Task: estimate the r2SCAN on HSE06 geometries result for N on Si's site in β-Si3N4 (space group P63/m) (charge 0, spin 1/2, about C1 symmetry, nucleus: Si with 4 N at 1.71 to 1.83 Å, 3.0 Å from the atom with the most spin) (remark: the isotropic part lacks core polarization).
Answer: Fermi-contact hyperfine coupling a for silicon-29 -14.1 MHz and A_dip(²⁹Si) (A∥ = A_iso + 2A_dip) -1.58 MHz

Task: estimate the rev-vdW-DF2 with HSE06 band edges result for a vanadium-on-Cd substitution in zinc-blende cadmium(II) telluride (space group F-43m, No. 216) (each chemical potential set to the energy per atom of the pure element) (remark: not checked against measurements).
Answer: defect formation energy E^f for a mid-gap Fermi level 1.18 eV and most stable charge state with the Fermi level at midgap 1 e

Task: estimate the r2SCAN+rVV10 result for trimethoxy(phenyl)silane adsorbed on amorphous Al2O3 with 7.2 OH per nm² (2.22 nm² cell) (remark: not checked against measurements; one patch of a glass that a learned potential made; the slab has a lower form).
Answer: molecular adsorption energy, E(surface + molecule) − E(surface) − E(molecule) -1.67 eV

Q: What does a collision-limit estimate on PBE0-D3(BJ) give for the gas-phase reaction Ti(CH2tBu)Cl3 → TiCl3 + CH2tBu (remark: not checked against measurements)?
A: The log10 of an upper bound on the high-pressure rate constant in s⁻¹ at 200 °C is -2.5, the log10 of an upper bound on the high-pressure rate constant in s⁻¹ at 300 °C is 1.4 and the log10 of an upper bound on the high-pressure rate constant in s⁻¹ at 400 °C is 4.1.

Q: What does r2SCAN+rVV10 give for the TaF5 adsorption complex on an isolated two-dimensional MoS2 single layer (intact molecule, surface coverage 0.72 nm^-2) (remark: not checked against measurements; counts from the monomer, though the vapour can be largely dimers)?
A: The adsorbate binding energy E_b (more negative = stronger binding) is -0.53 eV.

Task: estimate the LAK on r2SCAN geometries result for an O atom (bonded to 2 In and 1 Ga at 1.84 to 2.17 Å) in amorphous multicomponent oxide with In, Ga and Zn cations in a mole ratio of 4:2:3 (non-defective cell, melt-quench realization 6) (remark: such values missed their lab check; a learned potential made the glass).
Answer: C_Q (e²qQ/h) of ¹⁷O -3.36 MHz

Task: estimate the RPBE result for an fcc Rh bicrystal boundary of asymmetric tilt type, 19.1° about [111], plane pair (-1 5 -4)/(-1 2 -1) (remark: not checked against measurements).
Answer: grain boundary energy (γ_gb) 1.46 J/m²

Task: estimate the r²SCAN result for polar orthorhombic (Pca21) HfO2 with Gd on 12.5% of the cation sites, Si on 6.25% of the cation sites and compensating vacancies on 3.12% of the O sites (stress-free, one quasi-random Hf26Gd4Si2O62 cell, single domain, axis 1 the long one and 3 along the polarization as counted from fluorite) (remark: not checked against measurements; the polar phase is strongly distorted).
Answer: C44 58 GPa, C55 43 GPa and C66 75 GPa

Q: What does r2SCAN-D4//ωB97X-D3(BJ) give for the gas-phase dissociative electron attachment e⁻ + Zr(OMe)4(CO) → Zr(OMe)3(CO)⁻ + OCH3 (remark: not checked against measurements)?
A: The thermochemical reaction threshold ΔE(0 K) is 2.92 eV.

Q: What does transition-state theory on r2SCAN+rVV10 give for the reaction SiCl2(g) + Cl* → SiCl3* (insertion in a surface bond) at a surface Si atom on Cl/Si(001)-(2×1) with one subsurface Ge atom under the active site (A = 2.36 nm² per surface cell) (remark: not checked against measurements)?
A: The lg(r/s⁻¹) per free surface site, gas → TS, 1 Torr, 400 °C is 0.3, the lg(r/s⁻¹) per free surface site, gas → TS, 1 Torr, 600 °C is 0.6, the lg(r/s⁻¹) per free surface site, gas → TS, 1 Torr, 800 °C is 0.8, the lg(r/s⁻¹) per free surface site, gas → TS, 1 Torr, 1000 °C is 0.9, the base-10 logarithm of the rate constant (s⁻¹) at 400 °C, with the adsorbed state as the initial state is 9.2 and the base-10 logarithm of the rate constant (s⁻¹) at 600 °C, with the adsorbed state as the initial state is 9.7.

Q: What does r²SCAN give for a Zn atom (bonded to 4 O; 2.75 Å from the defect) at interstitial H (charge -1; as a hydroxyl; nearest metals Zn at 2.5 Å, In at 2.7 Å, Zn at 2.7 Å, In at 3.0 Å and Ga at 3.1 Å) in amorphous In-Ga-Zn oxide (In:Ga:Zn = 2:2:1) (remark: not checked against measurements; a learned potential made the glass; metals trap two of the electrons, and in HSE06 such forms are almost never as stable as charge +1; without the cell's charged background, about 0.2 eV higher per unit of positive charge; with the core hole its sign may differ)?
A: The initial-state Zn 1s core-level shift (CLS) from the mean Zn binding energy in the defect-free film is -0.58 eV and the Zn 1s BE shift (initial state only, same atom, defective minus pristine) is -0.06 eV.

Q: What does r²SCAN give for a Ru-on-Zr substitution in monoclinic zirconium oxide (M_tot = 3 μ_B at q = +1, M_tot = 2 μ_B at q = 0) (remark: such barriers missed their lab check, and real ones can be far lower)?
A: The ΔE_b for e⁻ capture (Marcus), initial charge state +1 is 1.32 eV.

Task: estimate the transition-state theory on r2SCAN+rVV10 result for the reaction Si-O + H2O → Si-OH + H-O of one molecule with one Si-O bond in Na2Si2O5 glass (one representative bond, r = 1.56 Å, attacked atom Si (neighbors O ×4), leaving atom O (neighbors Si ×1, Na ×3, angles to the bond 112°/113°/144°)) (remark: not checked against measurements; a learned potential made the glass; other bonds change too; the search is unsure in glasses with a metal; includes the molecule's move from another atom, where it may react more easily; the attacked bond doesn't fully break; no tunnelling or back reaction).
Answer: log10(k/s⁻¹) at 400 °C, with the molecule already next to the bond 2.0 and log10(k/s⁻¹) at 900 °C, with the molecule already next to the bond 6.7

Task: estimate the PBEsol on HSE06 geometries result for the O–vacancy complex (O_N–V_Si) in orthorhombic disilicon dinitride oxide (space group Cmc21, No. 36) (charge 0, spin 1/2, about C1 symmetry, nucleus: N with 1 N at 1.39 Å and 2 Si at 1.85 to 1.93 Å, with the most spin).
Answer: a_iso(¹⁴N) 15.1 MHz, ¹⁴N anisotropic hyperfine constant b (A∥ = a + 2b) 25.1 MHz, ¹⁴N nuclear quadrupole coupling constant 3.83 MHz and spin-up minus spin-down electron count in the atom's Voronoi cell 0.481 electrons

Task: estimate the rev-vdW-DF2//r2SCAN+rVV10 result for the reaction TiCl4 → TiCl4* (between the inhibitors) at a full inhibitor layer of butanethiol (bound by BuSH → C4H9S* + ½ H2; 5.7 per nm²), less one molecule per cell, on bare Ru(0001) (1.57 nm² cell) (remark: not checked against measurements; the inhibitors move aside, over an unknown barrier; the top may be a constrained point on the way into the layer).
Answer: apparent barrier (transition state vs. separated reactants) -0.01 eV

Q: What does r2SCAN + Boltzmann transport with a constant mean free path give for Ba2Cd3Bi4 (space group Cmce) (r2SCAN structure, axes a < c < b) (remark: this method missed its lab check; without dispersion, so weakly bound layers or chains may lie too far apart; the mean Hall coefficient's sign depends on the scattering that is assumed; may not be converged; so anisotropic that a polycrystal's value can lie far from the mean)?
A: The ordinary low-field Hall coefficient R_H for B ∥ a at 295 K (negative for electrons) is 30.8 ×10⁻¹⁰ m³/C, the weak-field ordinary Hall coefficient at 295 K with the magnetic field along the b axis is 7.87 ×10⁻¹⁰ m³/C, the low-field ordinary Hall coefficient R_H at 295 K for B ∥ c is 7.26 ×10⁻¹⁰ m³/C and the ordinary Hall effect (OHE) coefficient averaged over orientations at 295 K (weak field, negative for electrons) is 15.3 ×10⁻¹⁰ m³/C.

Q: What does r2SCAN+rVV10 give for one Au atom on free-standing monolayer h-BN with a four-atom hole (one N and its three neighbours) (where it lands) (remark: this method missed its lab check)?
A: The distance from the sheet's mid-plane is 0.05 Å.

Q: What does r²SCAN give for tetragonal WSi2(110)/TiN(111) CSL heterointerface (Ti-terminated TiN) with interstitial C (areal solute density 1/0.71 nm⁻², commensurate 4:9 surface cells, θ = 0.2°, ε(TiN) = 1.2%, 0.4%) (remark: not checked against measurements; an idealized interface, with no sites tried inside the TiN)?
A: The segregation energy for the energetically preferred site, interstitial solute in bulk WSi2 as reference (negative = stable segregation) is -3.90 eV.

Task: estimate the ωB97M-V//ωB97X-D3(BJ) result for the reaction ZrCl2(OH)(g) → ZrCl(OH)(g) + Cl(g) (remark: not checked against measurements; a ground state's spin is unsure).
Answer: bond cleavage energy at 0 K 5.39 eV

Q: What does scalar-relativistic r2SCAN give for the isolated neutral Ti–Fe diatomic system (lowest electronic state found, unrestricted calculation)?
A: The total spin squared ⟨S²⟩ at an interatomic distance of 0.5 Å is 2.02, the total spin squared ⟨S²⟩ at an interatomic distance of 0.6 Å is 0.00, the total spin squared ⟨S²⟩ at an interatomic distance of 0.7 Å is 0.00, the total spin squared ⟨S²⟩ at an interatomic distance of 0.8 Å is 0.00, the total spin squared ⟨S²⟩ at an interatomic distance of 0.9 Å is 0.00 and the total spin squared ⟨S²⟩ at an interatomic distance of 1 Å is 0.00.

Q: What does HSE06 on r2SCAN geometries give for a Ga atom (bonded to 5 O at 1.88 to 1.98 Å) in a-InGaO (In:Ga = 1:5) (non-defective cell, melt-quench realization 1) (remark: such values missed their lab check; a learned potential made the glass)?
A: The ⁷¹Ga quadrupolar coupling constant C_Q is -16.9 MHz.

Task: estimate the r2SCAN + Boltzmann transport with a constant mean free path result for tetragonal Mg2Ir5AlB2 (space group P4/mbm, No. 127) (r2SCAN-optimized geometry) (remark: this method missed its lab check; a component's sign depends on the scattering that is assumed; so anisotropic that a polycrystal's value can lie far from the mean).
Answer: ordinary low-field Hall coefficient R_H for B ∥ a at 295 K (negative for electrons) 2.95 ×10⁻¹⁰ m³/C, low-field ordinary Hall coefficient R_H at 295 K for B ∥ c -0.673 ×10⁻¹⁰ m³/C and ordinary Hall effect (OHE) coefficient averaged over orientations at 295 K (weak field, negative for electrons) 1.74 ×10⁻¹⁰ m³/C

Q: What does RPBE on r2SCAN+rVV10 geometries give for a RuO2(110)/BaTiO3(001)/RuO2(110) capacitor (P4mm film, O-terminated electrodes) under short-circuit conditions (11 cation planes thick, ending in TiO2, rutile RuO2 strained to fit the film, abrupt single-domain model) (remark: not checked against measurements; sensitive to spin)?
A: The E_⊥ in the film (normal to the film plane, negative if opposing P) is -0.2 MV/cm.

Task: estimate the PBEsol + defect scattering theory result for Lu vacancy in LuSi (space group Cmcm) (remark: not checked against measurements).
Answer: Δρ_0,avg/c in the dilute limit 41.9 μΩ cm per at.%

Q: What does HSE06-D3(BJ)//r2SCAN+rVV10 give for the reaction O-H* + HfCl4 → O-HfCl3* + HCl (first ligand exchange) on amorphous HfO2 with 6.7 OH/nm² (A = 1.19 nm² per surface cell) (remark: r2SCAN+rVV10 missed its lab check on barriers; one patch of a glass that a learned potential made)?
A: The transition-state energy relative to the adsorbed state is 1.15 eV, the apparent activation energy (TS relative to the separated reactants) is -1.88 eV, the E_b,rev referenced to the adsorbed products is 0.14 eV and the overall activation energy, largest rise from any state to a later one, with desorption included is 1.35 eV.

Q: What does CCSD(T)//ωB97X-D3(BJ) give for the dissociation of gaseous SiF2(OH)2 into SiF2(OH) and OH (remark: not checked against measurements)?
A: The bond cleavage energy at 0 K is 5.98 eV.

Q: What does optB88-vdW//rev-vdW-DF2 give for the (10-11) surface of hexagonal pentatitanium trisilicide (space group P63/mcm, No. 193) (outer planes as cut: Ti/Si/Ti2/Si at depths of 0.0/0.1/0.7/1.2 Å) (remark: not checked against measurements)?
A: The surface energy γ (at mid-range chemical potentials) is 2.34 J/m².

Q: What does r²SCAN give for NaTl-type LiCd (space group Fd-3m) (r2SCAN structure)?
A: The mean Fermi velocity v_F is 11.5 ×10⁵ m/s.

Task: estimate the r2SCAN + a Boltzmann size-effect model result for B2 MgAu (space group Pm-3m) ((110) top surface, current along [001], single crystal with fully diffuse surfaces) (remark: not checked against measurements; its bulk resistivity comes from a calculation that missed its lab check).
Answer: resistivity of a 5 nm wide square wire at 295 K 19.2 μΩ·cm, resistivity of a 10 nm wide square wire at 295 K 12.6 μΩ·cm and resistivity of a 20 nm wide square wire at 295 K 9.22 μΩ·cm

Q: What does ωB97X-D3(BJ) give for an intermediate of the gas-phase ligand exchange Hf(N(CH3)2)4 + BH3 → HfH(N(CH3)2)3 + BH2N(CH3)2 (singlet state, after bond formation but before bond cleavage)?
A: The entropy relative to the separated reactants at 298 K and 1 bar is -184.9 J/(mol K), the d(Hf–B) of the additional bond between the reactants is 2.44 Å, the Mayer bond order for the additional inter-reactant Hf-B bond is 0.34, the d(Hf–H) of the additional bond between the reactants is 2.27 Å, the Mayer bond order for the additional inter-reactant Hf-H bond is 0.17 and the net charge of the first reactant fragment from Hirshfeld population analysis is 0.22 e.

Task: estimate the G0W0 from r2SCAN + r2SCAN relaxation energies result for an Ir-on-Ga substitution in zinc-blende gallium monoarsenide (space group F-43m, No. 216) (remark: spin-orbit coupling matters here, and is left out; less sure for a partly filled d or f shell; a charge may not be stable; not converged with the cell's size; not checked against measurements).
Answer: (2+/+) CTL above the VBM 0.14 eV

Q: What does r2SCAN+rVV10 give for a loss peak (mostly the Si-H stretch of SiH2 bonded to two Si; the higher in wavenumber of 2 such) in the infrared difference spectrum (after less before, reacting groups only, field normal to the surface, 20 cm-1 line width) of the step H* + H* → H2(g) (with both atoms from the first of two neighbouring top atoms that aren't dimerised (SiH-H and SiH-H); each site atom also has an outer H) on H-passivated Si(001)-2×1 (in-plane cell area of 2.4 nm²) (remark: not checked against measurements; this method's intensities are noisy on Si and Ge, and weak ones by twofold or more; the product may have lower forms)?
A: The IR int. loss (normalized per cell, height-matched single line) is 18 km/mol.